DFT results

interface between Al3Sc (111) and TiC (110); r²SCAN+rVV10; spacing 1.66 Å
interface between Na (110) and YOF (0001); r²SCAN+rVV10; spacing 2.38 Å